Ni₅P₂ (P6₃cm) | r2SCAN | Ni–P nearest-neighbor distance 2.16 angstrom
La₂Ni₄SnSb₃ (P-4m2) | r2SCAN | zz component of the La electric-field-gradient tensor in its principal axis system 3.11 ×10²¹ V/m² | asymmetry parameter η of the La EFG tensor 0.78 | abs(C_Q) for La 15.5 MHz | highest La NQR frequency 3.10 MHz | zz component of the Sn electric-field-gradient tensor in its principal axis system -18.3 ×10²¹ V/m² | asymmetry parameter η of the Sn EFG tensor 0.00
MnNpI₆ (P-31m) | r²SCAN+U+rVV10 | total magnetic moment per atom 0.0 μB/atom
Sc₃HfRh₂ (Pmc2₁) | r2SCAN | volume-normalized absorption cross section of a small nanosphere in water (400–700 nm) 14 μm²/μm³ | volume-normalized absorption cross section of a small nanosphere in water (700–1350 nm) 6.0 μm²/μm³
Cs₄Sn₂Te₇ (C2/c) | r²SCAN + spin-orbit coupling | valence-band spin splitting 0.00 meV | spin-splitting parameter α of the valence band 0.00 eV Å | conduction-band spin splitting 0.00 meV | CB spin-splitting coefficient α 0.00 eV Å
K₂Al₂Sb₂O₇ (P-3m1), 121Sb Mössbauer spectroscopy | r2SCAN | δ(Sb) relative to InSb -0.93 mm/s | Sb quadrupole coupling constant 15.17 mm/s | zz component of the Sb electric-field-gradient tensor in its principal axis system -34.6 ×10²¹ V/m² | asymmetry parameter η of the Sb EFG tensor 0.00
Rb₂NaTiBr₆ (C2/m) | r²SCAN+U+rVV10 | total magnetic moment per atom 0.1 μB/atom
Ba₂MgAs₂ (P2₁/c) | r²SCAN+rVV10 | splitting of the top two valence bands 0.00 eV
BaSb2Se4 (Cmcm) | r²SCAN+rVV10 | hole mass along the a-axis 0.44 m₀ | hole effective mass along the c axis 0.58 m₀ | m_h* (∥ b) 0.60 m₀
CdGa₂SnAs₄ (I-42m) | r²SCAN+rVV10 | stiffness coefficient c11 95.2 GPa | stiffness coefficient c12 49.7 GPa | stiffness coefficient c13 50.1 GPa | stiffness coefficient c33 97.4 GPa | stiffness coefficient c44 44.5 GPa | stiffness coefficient c66 45.0 GPa
ScPt₆Zn (P4/mmm) | r2SCAN | volume per atom 15 Å3/atom
MnAl₂ (Pnma) | r2SCAN | Re(ε) at 633 nm 3.9 | imaginary part of the dielectric function at 633 nm 25